## BeHg3S4 (P-43m, No. 215)
DFT-PBEsol results
remark: doubtful
static dielectric constant ε_0: 19.1